DFT results

## reaction Sc(MeCp)3* → Sc(cyclo[C(CH2)CHCHCHCH])(MeCp)2* + H* on Al/Sc-terminated Al3Sc(111) precovered with 15.3 Al per nm², 2.03 nm² of surface per periodic cell
harmonic transition-state theory on r²SCAN+rVV10//rev-vdW-DF2 results
remark: the same calculation in rev-vdW-DF2 missed its lab check on clean surfaces' barriers; the surface itself rearranges; may be too fast, as any rise to the separated fragments isn't counted
log₁₀ of the forward rate constant k_f (s⁻¹) at 200 °C: 2.1
log₁₀ of the forward rate constant k_f (s⁻¹) at 300 °C: 3.9
log₁₀ of the forward rate constant k_f (s⁻¹) at 400 °C: 5.2
log10 of the fraction of gas-phase collisions with the surface that lead to reaction at 300 °C: -4.1

## the reaction Al(C2H5)3* + CuI* → Al(C2H5)3I* + Cu* on Al/Cu-terminated η2-CuAl(001) (axes b < c < a)
harmonic transition-state theory on r²SCAN+rVV10//rev-vdW-DF2 results
remark: the same calculation in rev-vdW-DF2 missed its lab check on barriers; only an estimate, as no saddle converged
common logarithm of the rate constant of the forward reaction in s⁻¹ per site, at 200 °C and unit coverages: 3.4
common logarithm of the rate constant of the forward reaction in s⁻¹ per site, at 300 °C and unit coverages: 5.2
common logarithm of the rate constant of the forward reaction in s⁻¹ per site, at 400 °C and unit coverages: 6.4
base-10 logarithm of the per-site reverse rate constant in s⁻¹ at 300 °C and unit coverages: 13.1